With r²SCAN+rVV10, we obtain for the (100) surface of SrYPd2 (P21/m) a surface energy of 0.8 J/m².
Calculations on Zr3Ru4In(11-20) (#166) with r2SCAN yield a surface energy of 2.2 J/m².